FrNa2P (Pmmn) by r2SCAN meta-GGA => volume per atom 33 Å³ per atom
SnCs2Br2Cl2I2 (Fmmm, orthorhombic) by r2SCAN meta-GGA (remark: doubtful) => directional harmonic mean hole mass ⟨1/mh*⟩⁻¹ 0.990 m₀